First-principles data

Q: What does r²SCAN give for AlInPAs (P3m1) (uniaxially strained by -1.5% along [1-100])?
A: The volume is 24.0 Å³/atom.